[r²SCAN] SrLa5F17 [Cm]: mean Bader atomic volume of strontium = 16.4 Å3, mean Bader atomic volume of lanthanum = 17.2 Å3, mean Bader atomic volume of fluorine = 13.3 Å3
[r²SCAN] Au₄Ga [Cmmm]: minimum Au–Ga interatomic distance = 2.63 Å
[r²SCAN] Ca₃PdIn₃Sn₂ [P-62m]: mean Bader atomic volume of calcium = 14.9 Å3, mean Bader atomic volume of palladium = 26.6 Å3, mean Bader atomic volume of indium = 26.8 Å3, mean Bader atomic volume of tin = 38.1 Å3
[r²SCAN] Nb₃Rh₄In [Pmma]: interband part of Im ε(ω) at a photon energy of 3 eV = 22, interband part of Im ε(ω) at a photon energy of 5 eV = 12
[r²SCAN] Au₄GaGe [P2/m]: maximum ρλ over the transport axes = 15.3 ×10⁻¹⁶ Ω m²
[r²SCAN] Mg₇Sn [P-6m2]: Vzz at the Sn nucleus = 3.33 ×10²¹ V/m², asymmetry parameter of the electric field gradient at Sn = 0.00
[r²SCAN] CrFe₅ [C2/m]: mean Bader atomic volume of chromium = 11.2 Å3, mean Bader atomic volume of iron = 12.0 Å3
[r²SCAN] MgPtGe2 [Cmcm]: Pt-5d N(EF) per eV per Pt atom = 0.20, Ge-4s N(EF) per eV per Ge atom = 0.10, Ge-4p N(EF) per eV per Ge atom = 0.23
[r²SCAN] PtGeS [P2₁3]: Bader partial charge averaged over Pt sites = -0.30 e, Bader partial charge averaged over Ge sites = 0.88 e, Bader partial charge averaged over S sites = -0.57 e
[r²SCAN] Sr2Au3Ga4Si [P-4m2]: hyperbolic window width = 0.00 eV, average imaginary part of the interband relative permittivity (800–2500 nm) = 43
[r²SCAN] SrCa₄Sn₁₅ [P4/mmm]: mean atomic volume = 27 Å³/atom
[r²SCAN] LaGaGe₂ [P-3m1]: Bader partial charge averaged over La sites = 1.47 e, Bader partial charge averaged over Ga sites = 0.23 e, Bader partial charge averaged over Ge sites = -0.85 e
[r²SCAN with spin–orbit coupling] Rb₂KTlCl₆ [P2₁/c]: valence-band spin splitting Δv = 0.00 meV, coefficient α of the SOC-induced valence-band spin splitting = 0.00 eV Å, conduction-band spin splitting Δc = 0.00 meV, conduction-band spin-splitting coefficient α = 0.00 eV Å
[r²SCAN+U] pyrochlore Mn₂Sb₂O₇: mean Bader atomic volume of manganese = 11.1 Å3, mean Bader atomic volume of antimony = 8.5 Å3, mean Bader atomic volume of oxygen = 13.1 Å3
[r²SCAN] Hf₂Ir₂Au [P4/mbm]: Vzz at the Hf nucleus = 20.3 ×10²¹ V/m², asymmetry parameter of the electric field gradient at Hf = 0.38, abs(CQ) for Hf = 1652 MHz, frequency of the uppermost Hf NQR line = 349 MHz
[r²SCAN] CeNi₄Cd [F-43m]: net spin moment = 0.0 μ_B/atom
[r²SCAN+rVV10] C16H20Mo6N6NiO22 [P-1]: O 2p PDOS per atom integrated over occupied states = 4.8, mean energy of the filled oxygen 2p states measured from the valence band edge = -3.16 eV, N 2p PDOS per atom integrated over occupied states = 3.4, mean energy of the filled nitrogen 2p states measured from the valence band edge = -5.95 eV, H 1s PDOS per atom integrated over occupied states = 0.6, mean energy of the filled hydrogen 1s states measured from the valence band edge = -6.77 eV
[r²SCAN+rVV10] tetragonal K₂TeBr₆: K 3p PDOS per atom integrated over occupied states = 6.0, mean energy of the filled potassium 3p states measured from the valence band edge = -12.67 eV, Te 5s PDOS per atom integrated over occupied states = 2.0, mean energy of the filled tellurium 5s states measured from the valence band edge = -10.83 eV, Te 5p PDOS per atom integrated over occupied states = 2.9, Br 4p PDOS per atom integrated over occupied states = 5.4
[r²SCAN+U+rVV10] NbVCl₆ [P-31m]: net spin moment = 0.2 μ_B/atom
[r²SCAN+rVV10] C₂₀H₂₄N₄O₆ [P-1]: valence-band separation Ev1 − Ev2 = 0.00 eV
[r²SCAN+U] FeInGaF₆ [C2]: elastic modulus c46 = 4.8 GPa
[r²SCAN+rVV10] C₆H₂Br₂N₂O [P2₁2₁2₁]: Bader partial charge averaged over C sites = 0.19 e, Bader partial charge averaged over H sites = 0.11 e, Bader partial charge averaged over O sites = -0.35 e, Bader partial charge averaged over N sites = -0.51 e, Bader partial charge averaged over Br sites = 0.02 e
[r²SCAN] NaRa₂AmO₆ [Fm-3m]: net spin moment = 0.0 μ_B/atom
[r²SCAN] YCuSnSe₃ [P2₁/m]: Vzz at the Sn nucleus = -5.99 ×10²¹ V/m², asymmetry parameter of the electric field gradient at Sn = 0.39